Simulation summary

formula & functional & remark & result \\
\hline
melt-quenched amorphous As$_{30}$Ge$_{17}$Se$_{36}$Te$_{17}$ & r²SCAN with HSE06's shift & a learned potential made the glass & RI at 1550 nm 3.070 \\
melt-quenched amorphous Si$_{0.54}$Ba$_{0.39}$Mg$_{0.07}$O$_{1.54}$ & r²SCAN with HSE06's shift & a learned potential made the glass & theoretical E$_{Tauc}$ 6.03 eV; RI at 633 nm 1.656 \\
amorphous Sn41Zn34In25 oxide & r²SCAN+rVV10 & a learned potential made the glass & mass density ρ$_m$ 6.509 g/cc; Young modulus 111 GPa; mean cationic coordination number ⟨CN⟩ 5.39; average bond length 2.075 angstrom; formation energy -1.72 eV per atom \\
melt-quenched amorphous Hf$_{0.57}$Si$_{0.23}$W$_{0.2}$O$_{2.2}$ & r2SCAN & a learned potential made the glass & zero-frequency dielectric constant 11.7 \\
melt-quenched amorphous As$_{19}$S$_5$Se$_{59}$Te$_{17}$ & r2SCAN & a learned potential made the glass & zero-frequency dielectric constant 15.2 \\
melt-quenched amorphous Ge$_{27}$In$_7$Se$_{36}$Te$_{30}$ & r²SCAN with HSE06's shift & a learned potential made the glass & RI at 1550 nm 3.509 \\
amorphous As31Ge17Se29Te23 & r2SCAN & a learned potential made the glass & zero-frequency dielectric constant 13.9 \\
amorphous Al32La26Ba21Zr21 oxide & r2SCAN & a learned potential made the glass & zero-frequency dielectric constant 17.8 \\
melt-quenched amorphous Zn$_{0.5}$Ge$_{0.3}$In$_{0.2}$O$_{1.4}$ & r²SCAN with HSE06's shift & a learned potential made the glass & RI at 633 nm 1.933 \\
melt-quenched amorphous Hf$_{0.54}$Ti$_{0.35}$Ta$_{0.11}$O$_{2.055}$ & r²SCAN+rVV10 & a learned potential made the glass & mass density ρ$_m$ 7.571 g/cc; Young modulus 135 GPa; mean cationic coordination number ⟨CN⟩ 6.12; average bond length 2.042 angstrom; formation energy -3.49 eV per atom \\
melt-quenched amorphous Ta$_{0.89}$Al$_{0.06}$Zr$_{0.05}$O$_{2.415}$ & r2SCAN & a learned potential made the glass & zero-frequency dielectric constant 18.2 \\
melt-quenched amorphous As$_{17}$S$_{38}$Te$_{45}$ & r²SCAN with HSE06's shift & a learned potential made the glass & RI at 1550 nm 3.856 \\
amorphous Ge27Te63Se10 & r²SCAN with HSE06's shift & a learned potential made the glass & RI at 1550 nm 4.038 \\
melt-quenched amorphous As$_{21}$Ge$_{37}$Se$_{42}$ & r²SCAN+rVV10 & a learned potential made the glass & mass density ρ$_m$ 4.667 g/cc; Young modulus 28.4 GPa; mean coordination number (MCN) 2.95; average bond length 2.441 angstrom; formation energy -0.0812 eV per atom \\
melt-quenched amorphous In$_{0.56}$Sn$_{0.26}$Si$_{0.18}$O$_{1.72}$ & r²SCAN+rVV10 & a learned potential made the glass & mass density ρ$_m$ 6.010 g/cc; Young modulus 107 GPa; mean cationic coordination number ⟨CN⟩ 5.43; average bond length 2.061 angstrom; formation energy -2.01 eV per atom \\
amorphous Ge15As7Se78 & r²SCAN with HSE06's shift & a learned potential made the glass & RI at 1550 nm 2.522 \\
melt-quenched amorphous In$_{0.44}$Hf$_{0.3}$Zn$_{0.26}$O$_{1.52}$ & r²SCAN+rVV10 & a learned potential made the glass & mass density ρ$_m$ 7.545 g/cc; Young modulus 114 GPa; mean cationic coordination number ⟨CN⟩ 5.48; average bond length 2.109 angstrom; formation energy -2.40 eV per atom \\
melt-quenched amorphous H$_{18}$O$_9$Si$_{73}$ (mass density 1.981 g cm⁻³) & r2SCAN & a learned potential made the glass & zero-frequency dielectric constant 12.5 \\
melt-quenched amorphous Y$_{0.49}$Hf$_{0.28}$Ta$_{0.23}$O$_{1.87}$ & r²SCAN with HSE06's shift & a learned potential made the glass & theoretical E$_{Tauc}$ 5.11 eV; RI at 633 nm 2.043 \\
a-B$_5$Fe$_{71}$Mo$_6$P$_{18}$ & r2SCAN & a learned potential made the glass & mass density ρ$_m$ 7.277 g/cc; mean coordination number (MCN) 12.1; average bond length 2.551 angstrom; formation energy -0.0838 eV per atom \\
amorphous Al70Hf30 oxide & r²SCAN with HSE06's shift & a learned potential made the glass & theoretical E$_{Tauc}$ 5.90 eV; RI at 633 nm 1.828 \\
melt-quenched amorphous Zr$_{0.53}$Al$_{0.47}$O$_x$N$_y$ (N/(N+O) = 0.1) & r²SCAN with HSE06's shift & a learned potential made the glass & theoretical E$_{Tauc}$ 4.22 eV; RI at 633 nm 2.071 \\
amorphous La55Zr32Ta13 oxide & r²SCAN+rVV10 & a learned potential made the glass & mass density ρ$_m$ 6.326 g/cc; Young modulus 99.3 GPa; mean cationic coordination number ⟨CN⟩ 6.62; average bond length 2.322 angstrom; formation energy -3.65 eV per atom \\
melt-quenched amorphous La$_{0.54}$Y$_{0.24}$Al$_{0.22}$O$_x$N$_y$ (N/(N+O) = 0.48) & r2SCAN & a learned potential made the glass & zero-frequency dielectric constant 26.4 \\
melt-quenched amorphous Ge$_{29}$In$_{20}$Te$_{51}$ & r²SCAN with HSE06's shift & a learned potential made the glass & RI at 1550 nm 4.418 \\
melt-quenched amorphous Si$_{0.89}$Ca$_{0.11}$O$_x$N$_y$ (N/(N+O) = 0.33) & r²SCAN+rVV10 & a learned potential made the glass & mass density ρ$_m$ 2.680 g/cc; Young modulus 118 GPa; mean cationic coordination number ⟨CN⟩ 4.23; average bond length 1.797 angstrom; formation energy -2.31 eV per atom \\
melt-quenched amorphous Hf$_{0.54}$Sc$_{0.25}$La$_{0.21}$O$_{1.77}$ & r²SCAN+rVV10 & a learned potential made the glass & mass density ρ$_m$ 7.545 g/cc; Young modulus 124 GPa; mean cationic coordination number ⟨CN⟩ 6.40; average bond length 2.201 angstrom; formation energy -3.77 eV per atom \\
melt-quenched amorphous Ta$_{0.85}$Ba$_{0.08}$Hf$_{0.07}$O$_{2.345}$ & r2SCAN & a learned potential made the glass & zero-frequency dielectric constant 18.2 \\
amorphous Sb60Te40 & r²SCAN+rVV10 & a learned potential made the glass & mass density ρ$_m$ 6.004 g/cc; Young modulus 24.0 GPa; formation energy 0.0497 eV per atom \\
melt-quenched amorphous Si$_{0.52}$Al$_{0.3}$Y$_{0.18}$O$_{1.76}$ & r2SCAN & a learned potential made the glass & formation energy -3.111 eV per atom \\
melt-quenched amorphous Si$_{0.63}$Ba$_{0.27}$Zr$_{0.1}$O$_x$N$_y$ (N/(N+O) = 0.22) & r²SCAN+rVV10 & a learned potential made the glass & mass density ρ$_m$ 3.793 g/cc; Young modulus 74.8 GPa; mean cationic coordination number ⟨CN⟩ 5.13; average bond length 2.185 angstrom; formation energy -2.70 eV per atom \\
melt-quenched amorphous Zn$_{0.72}$Sn$_{0.28}$O$_{1.28}$ & r²SCAN with HSE06's shift & a learned potential made the glass & RI at 633 nm 2.066 \\